Computed values

## Be<sub>2</sub>Zn<sub>3</sub>S<sub>4</sub>Se (I-4m2)
PBE0 results
volume per atom: 18 Å³/atom

## Mg3Rh2Cu (Cmmm)
DFT-PBEsol results
volume per atom: 15 Å³/atom

## InAg (P6<sub>3</sub>/mmc)
HSE03 results
volume per atom: 23 Å³/atom

## LiCu<sub>3</sub> (R-3m)
DFT (LDA) results
volume per atom: 11 Å³/atom

## Ti<sub>4</sub>Zr<sub>4</sub>BiSb<sub>3</sub> (Amm2)
PET-OMat-S (machine-learned potential) results
volume per atom: 22 Å³/atom

## MnPSe (Pmn2<sub>1</sub>)
MACE-MPA-0 (machine-learned potential) results
remark: doubtful: it relaxed to a cell whose proportions differ from the given one's by over 8%
volume per atom: 16 Å³/atom

## Ni<sub>5</sub>GaAs (P4/mmm)
SevenNet-l3i5 (machine-learned potential) results
volume per atom: 12 Å³/atom

## CdHgZn<sub>4</sub>S<sub>6</sub> (P3m1)
DFT-HSE06 results
volume per atom: 22 Å³/atom

## Ba3AlO (Pm-3m)
vdW-DF-C09 results
volume per atom: 31 Å³/atom

## Al5P2As2Sb (R3m), at 3 GPa
MACE-MPA-0 (machine-learned potential) results
volume per atom: 22 Å³/atom

## CsK<sub>2</sub>Bi (Fm-3m)
DFT (LDA) results
volume per atom: 38 Å³/atom

## ZrFe<sub>4</sub>Pd (F-43m)
DFT-PBEsol results
volume per atom: 13 Å³/atom

## ordered In<sub>0.8</sub>Al<sub>0.2</sub>P<sub>0.2</sub>As<sub>0.8</sub> (Imm2)
AM05 results
volume per atom: 27 Å³/atom

## YAgSSe (Cmm2)
DFT-r2SCAN results
volume per atom: 23 Å³/atom

## NaBaHgSb (F-43m)
r2SCAN+rVV10 results
volume per atom: 32 Å³/atom

## MgGa<sub>2</sub>S<sub>3</sub>Se (P1)
SOGGA results
volume per atom: 22 Å³/atom